Task: estimate the DFT-r2SCAN result for lanthanum chloromolybdate (Pc, No. 7).
Answer: mass per unit volume 4.93 g/cm^3, formation energy with respect to competing phases -36 meV atom⁻¹ and cohesive energy of the solid 5.96 eV atom⁻¹

Q: What does r2SCAN+U give for calcite-type chromium(III) borate?
A: The maximum magnetic moment on an individual atom is 2.49 μ_B and the net magnetization is 0.81 T.

Q: What does DFT-PBEsol give for NaCaCrF6 (P-31c) (remark: the magnetic order is undecided)?
A: The maximum magnetic moment on an individual atom is 2.35 μ_B, the net magnetization is 0.29 T and the energy by which FM order is favored over the best competing order is 0.0 meV per magnetic atom.

Task: estimate the r2SCAN+rVV10 result for Mg₂ZrI₆ (P3m1, No. 156).
Answer: theoretical band gap Eg 1.1 eV

Q: What does DD-r2SCANH with spin-orbit coupling give for Mg5ZnAs4 (P3m1)?
A: The minimum direct energy gap less the fundamental gap with the dielectric-dependent hybrid DD-r²SCANH is 0.27 eV.

Task: estimate the DFT-r2SCAN result for TiIrP (Pnma, No. 62).
Answer: atomic volume 14 Å³ per atom

Q: What does DFT-PBE give for trimanganese tetraoxide (I4₁/a, No. 88)?
A: The mass per unit volume is 4.89 g/cm^3, the formation energy with respect to competing phases is 19 meV atom⁻¹ and the cohesive energy of the solid is 5.05 eV atom⁻¹.
Measurements on Mn3O4 (I41/amd) find a cohesive energy of 3226.6 kJ/mol (298 K). Measurements on Mn3O4 (tetragonal, I41/amd) find a density of 4.84 g/cm³ (298 K).

Task: estimate the DFT-PBE result for CsAl3S5 (P21).
Answer: E_form -1.2 eV atom⁻¹

Q: What does r2SCAN+U give for CsMnCrF6 (P4122)?
A: The mass per unit volume is 3.99 g/cm^3 and the formation energy with respect to competing phases is 6 meV atom⁻¹.
Experiment gives CsMnCrF6 (cubic, Fd-3m) a density of 4.08 g/cm³ (pycnometry).

Q: What does DFT-r2SCAN give for sodium peroxide (I-4m2, No. 119)?
A: The magnetic moment per atom is 0.0 μB/atom.

Task: estimate the DFT-r2SCAN result for Pa₂GeAsTe₂ (P4₂/mmc, No. 131).
Answer: maximum magnetic moment on an individual atom 0.56 μ_B, net magnetization 0.00 T, unsigned degree of spin polarisation at EF 0.0 % and energy by which FM order is favored over the best competing order -11 meV per magnetic atom

Task: estimate the r2SCAN+rVV10 result for monoclinic MnSb₂S₄ (C2/m, No. 12).
Answer: magnetic moment per atom 0.0 μB/atom

Task: estimate the DFT-r2SCAN result for Lu3GaO6 (P21/c).
Answer: magnetic moment per atom 0.0 μB/atom

Task: estimate the DFT-r2SCAN result for RbYbSe₂ (R-3m, No. 166).
Answer: E_form -1.8 eV atom⁻¹

Q: What does r2SCAN fit to orders, mean field give for MnCuAsS (Cmcm) (transition: Néel)?
A: The Néel temperature in the mean-field approximation from a fit to the energies of magnetic configurations is 440 K.

Task: estimate the DFT-r2SCAN result for perovskite LaNiO₃ (R-3c, No. 167).
Answer: mass per unit volume 7.24 g/cm^3, formation energy with respect to competing phases -74 meV atom⁻¹, cohesive energy of the solid 5.91 eV atom⁻¹ and Fermi-level density of states 0.12 per eV per atom
Experimentally, it has a density of 7.219 g/cm³ (rhombohedral).

Task: estimate the DFT (LDA) result for claudetite I (arsenic(III) oxide).
Answer: magnetic moment per atom 0.0 μB/atom

Q: What does a learned potential, Reuss's bound at 300 K, on a structure that the potential relaxed and DFT didn't give for K₄Li₃As₇Te₇O₄₂ (P3, No. 143)?
A: The Reuss bulk modulus at 300 K from a machine-learning interatomic potential is 26.7 GPa.

Q: What does DFT-r2SCAN give for Li8Ba2Cd9 (R-3m)?
A: The atomic volume is 24 Å³ per atom.

Task: estimate the r2SCAN+rVV10 result for LaRhO3 (Pnma).
Answer: mass per unit volume 7.75 g/cm^3, formation energy with respect to competing phases -76 meV atom⁻¹ and cohesive energy of the solid 6.17 eV atom⁻¹
When it is measured, the density is 7.866 g/cm³ (perovskite, from unit-cell volume).

Q: What does DFT-r2SCAN give for SrBiSbO₆ (P312, No. 149)?
A: The theoretical band gap Eg is 2.3 eV.

Q: What does DFT-PBE give for BaIrP (P213)?
A: The shear modulus is 32.6 GPa and the Young's modulus is 88 GPa.

Q: What does DFT-r2SCAN give for Pa₂VO₆ (C2/c, No. 15)?
A: The atomic volume is 12 Å³ per atom.

Q: What does DFT-r2SCAN give for KCuCl₂ (C2/m, No. 12)?
A: The high-frequency dielectric constant is 2.75.

Task: estimate the DFT-r2SCAN result for LiSrBi (P6₃/mmc, No. 194).
Answer: mass per unit volume 5.67 g/cm^3 and cohesive energy of the solid 2.88 eV atom⁻¹

Task: estimate the DFT-r2SCAN result for SmHS (P-6m2).
Answer: E_form -1.8 eV atom⁻¹

Task: estimate the DFT-r2SCAN result for LiGeI3 (P3m1).
Answer: ion-clamped dielectric constant (r²SCAN) 5.53

Task: estimate the an optimally tuned hybrid (PBE-based, with a spin-orbit correction) result for CsAlAs₂S₅ (C2, No. 5).
Answer: theoretical difference between the minimum direct gap and the fundamental gap with the optimally tuned hybrid functional 0.20 eV

Task: estimate the r2SCAN+D4 result for HgPtO₂ (P2₁/c, No. 14) (no spin).
Answer: E_form -0.5 eV atom⁻¹

Task: estimate the r2SCAN+rVV10 result for Hg3AsTe4Cl (P63mc).
Answer: theoretical band gap Eg 1.2 eV

Q: What does DFT-r2SCAN give for CaMnSn (P4/nmm, No. 129)?
A: The mass per unit volume is 4.70 g/cm^3, the formation energy with respect to competing phases is -43 meV atom⁻¹ and the cohesive energy of the solid is 3.40 eV atom⁻¹.

Task: estimate the DFT-r2SCAN result for IrAu₃Be₂ (P4/mmm, No. 123).
Answer: E_form -0.3 eV atom⁻¹